DFT results

CoAu2Zn8 [Immm, No. 71]
functional: r²SCAN
mean Bader basin volume V_Bader of Co: 13.1 Å^3
mean Bader basin volume V_Bader of Au: 21.2 Å^3
mean Bader basin volume V_Bader of Zn: 13.1 Å^3

V2RuIr5 [Pbam, No. 55]
functional: r²SCAN
mean Bader basin volume V_Bader of V: 8.5 Å^3
mean Bader basin volume V_Bader of Ru: 13.7 Å^3
mean Bader basin volume V_Bader of Ir: 15.9 Å^3

Ti2NbPt [P4_2/mmc, No. 131]
functional: r²SCAN
mean Bader basin volume V_Bader of Ti: 11.7 Å^3
mean Bader basin volume V_Bader of Nb: 16.0 Å^3
mean Bader basin volume V_Bader of Pt: 26.2 Å^3

Co8RhS8 [Fm-3m, No. 225]
functional: r²SCAN
mean Bader basin volume V_Bader of Co: 10.5 Å^3
mean Bader basin volume V_Bader of Rh: 14.8 Å^3
mean Bader basin volume V_Bader of S: 17.3 Å^3